Calculated properties

With r²SCAN, we obtain for V_O in a-In-Ga-Zn-O (In:Ga:Zn = 2:1:1) (171-atom model no. 1, EF = E_CBM, chemical potential from ½O2) (remark: a learned potential made the glass; not checked against measurements; corrected for the glass's own relaxation) a formation energy of the most favorable site in the +2 charge state of 1.75 eV.
With HISS, we obtain for vacant O site in amorphous Ga2O3 (180-atom model no. 6, EF = E_CBM, chemical potential from ½O2) (remark: a learned potential made the glass; not checked against measurements; corrected for the glass's own relaxation) a formation energy of the most favorable site in the +2 charge state of 4.61 eV.
Calculations on low-density amorphous InGaZnO4 (5.53 g/cm³) with an O vacancy (168-atom model no. 4, EF = E_CBM, chemical potential from ½O2) with HSE06 (relaxed in HSE06) (remark: a learned potential made the glass; not checked against measurements) yield a formation energy of the most favorable site in the 0 charge state of 2.21 eV.
Calculations on interstitial H in amorphous In-Ga-Zn-O with an In:Ga:Zn atomic ratio of 1:1:2 (162-atom model no. 5, EF = E_CBM, chemical potential from ½H2) with HSE06 (remark: a learned potential made the glass; not checked against measurements; includes a lasting rearrangement of the glass) yield a formation energy of a hydroxyl with two nearby trapped electrons at the most stable site in charge state -1 of 0.49 eV.
With HSE06 (relaxed in HSE06), we obtain for hydrogen interstitial defect in a-Ga-Zn-O, Ga/Zn = 2/1 (168-atom model no. 1, EF = E_CBM, chemical potential from ½H2) (remark: a learned potential made the glass; not checked against measurements; includes a lasting rearrangement of the glass) a formation energy of a hydroxyl with two nearby trapped electrons at the most stable site in charge state -1 of -0.08 eV.
Calculations on an O vacancy in amorphous In-Ga-Zn oxide (In:Ga:Zn = 3:2:1) (174-atom sample no. 5, Fermi level at the conduction band minimum, against ½O2) with HSE06 (remark: a learned potential made the glass; not checked against measurements) yield a formation energy of the most favorable site in the +2 charge state of 2.21 eV and a formation energy of the most favorable site in the 0 charge state of 2.36 eV.
With HSE06 (relaxed in HSE06), we obtain for an O vacancy in amorphous In2O3 (180-atom sample no. 4, Fermi level at the conduction band minimum, against ½O2) (remark: a learned potential made the glass; not checked against measurements) a formation energy of the most favorable site in the +2 charge state of 1.12 eV.
Calculations on O-vacancy defect in an a-In-Zn-O film composition of In:Zn = 1:2 (atomic) (156-atom model no. 1, EF = E_CBM, chemical potential from ½O2) with DD-PBE0 (remark: a learned potential made the glass; not checked against measurements) yield a formation energy of the most favorable site in the +2 charge state of 2.26 eV and a formation energy of the most favorable site in the 0 charge state of 2.65 eV.
Calculations on O-vacancy defect in an a-Ga-Zn-O film composition of Ga:Zn = 1:2 (atomic) (156-atom model no. 4, EF = E_CBM, chemical potential from ½O2) with HSE06 (relaxed in HSE06) (remark: a learned potential made the glass; not checked against measurements) yield a formation energy of the most favorable site in the +2 charge state of 2.96 eV and a formation energy of the most favorable site in the 0 charge state of 2.83 eV.
With HISS, we obtain for O-vacancy defect in an a-In-Ga-O film composition of In:Ga = 1:1 (atomic) (180-atom model no. 8, EF = E_CBM, chemical potential from ½O2) (remark: a learned potential made the glass; not checked against measurements) a formation energy of the most favorable site in the 0 charge state of 2.80 eV.
Calculations on interstitial H in amorphous In-Ga oxide (In:Ga = 1:5) (180-atom sample no. 5, Fermi level at the conduction band minimum, against ½H2) with HSE06 (relaxed in HSE06) (remark: a learned potential made the glass; not checked against measurements; includes a lasting rearrangement of the glass) yield a formation energy of a hydroxyl with two nearby trapped electrons at the most stable site in charge state -1 of 0.26 eV.
Calculations on interstitial H in amorphous In-Ga-Zn-O with an In:Ga:Zn atomic ratio of 10:1:1 (averaged across samples, EF at the CBM, relative to half the H2 energy) with DD-PBE0 (remark: a learned potential made the glass; not checked against measurements) yield a formation energy of the most favorable site in the +1 charge state of -1.42 eV and a formation energy at the most stable site in charge state -1 (hydride only at charge -1) of 0.46 eV.
With DD-PBE0, we obtain for hydrogen interstitial defect in a-In-Zn-O, In/Zn = 2/1 (168-atom model no. 7, EF = E_CBM, chemical potential from ½H2) (remark: a learned potential made the glass; not checked against measurements; includes a lasting rearrangement of the glass) a formation energy of a hydroxyl with two nearby trapped electrons at the most stable site in charge state -1 of 0.00 eV.
With HSE06 (relaxed in HSE06), we obtain for interstitial H in amorphous In-Ga-Zn-O with an In:Ga:Zn atomic ratio of 2:3:1 (174-atom model no. 3, EF = E_CBM, chemical potential from ½H2) (remark: a learned potential made the glass; not checked against measurements) a formation energy of the most favorable site in the +1 charge state of -0.69 eV, a formation energy at the most stable site in charge state -1 (hydride only at charge -1) of 0.55 eV and a formation energy of a hydroxyl with two nearby trapped electrons at the most stable site in charge state -1 of -0.11 eV.
With DD-PBE0, we obtain for interstitial H in amorphous In-Ga-Zn-O with an In:Ga:Zn atomic ratio of 2:1:2 (161-atom model no. 2, EF = E_CBM, chemical potential from ½H2) (remark: a learned potential made the glass; not checked against measurements) a formation energy of the most favorable site in the +1 charge state of -1.03 eV and a formation energy at the most stable site in charge state -1 (hydride only at charge -1) of 0.33 eV.
Calculations on interstitial H in amorphous In-Ga-Zn-O with an In:Ga:Zn atomic ratio of 4:1:1 (174-atom model no. 4, EF = E_CBM, chemical potential from ½H2) with HSE06 (relaxed in HSE06) (remark: a learned potential made the glass; not checked against measurements; includes a lasting rearrangement of the glass) yield a formation energy of a hydroxyl with two nearby trapped electrons at the most stable site in charge state -1 of 0.14 eV.
With HSE06 (relaxed in HSE06), we obtain for an O vacancy in amorphous In-Ga-Zn oxide (In:Ga:Zn = 1:3:6) (154-atom sample no. 6, Fermi level at the conduction band minimum, against ½O2) (remark: a learned potential made the glass; not checked against measurements) a formation energy of the most favorable site in the +2 charge state of 2.44 eV and a formation energy of the most favorable site in the 0 charge state of 2.30 eV.
With HSE06, we obtain for interstitial H in amorphous Ga-Zn oxide (Ga:Zn = 5:1) (174-atom sample no. 6, Fermi level at the conduction band minimum, against ½H2) (remark: a learned potential made the glass; not checked against measurements) a formation energy of the most favorable site in the +1 charge state of -0.82 eV and a formation energy at the most stable site in charge state -1 (hydride only at charge -1) of 0.12 eV.
Calculations on interstitial H in amorphous In-Ga oxide (In:Ga = 1:2) (180-atom sample no. 1, Fermi level at the conduction band minimum, against ½H2) with HSE06 (relaxed in HSE06) (remark: a learned potential made the glass; not checked against measurements; includes a lasting rearrangement of the glass) yield a formation energy of a hydroxyl with two nearby trapped electrons at the most stable site in charge state -1 of -0.26 eV.
With HISS, we obtain for interstitial H in amorphous In-Ga-Zn-O with an In:Ga:Zn atomic ratio of 2:1:3 (162-atom model no. 1, EF = E_CBM, chemical potential from ½H2) (remark: a learned potential made the glass; not checked against measurements; includes a lasting rearrangement of the glass) a formation energy of a hydroxyl with two nearby trapped electrons at the most stable site in charge state -1 of 0.09 eV.
With HSE06 (relaxed in HSE06), we obtain for V_O in a-In-Ga-Zn-O (In:Ga:Zn = 1:1:4) (156-atom model no. 4, EF = E_CBM, chemical potential from ½O2) (remark: a learned potential made the glass; not checked against measurements; corrected for the glass's own relaxation) a formation energy of the most favorable site in the +2 charge state of 2.37 eV and a formation energy of the most favorable site in the 0 charge state of 2.41 eV.
Calculations on interstitial H in amorphous In-Ga-Zn-O with an In:Ga:Zn atomic ratio of 5:1:3 (168-atom model no. 3, EF = E_CBM, chemical potential from ½H2) with HSE06 (relaxed in HSE06) (remark: a learned potential made the glass; not checked against measurements; includes a lasting rearrangement of the glass) yield a formation energy of a hydroxyl with two nearby trapped electrons at the most stable site in charge state -1 of 0.65 eV.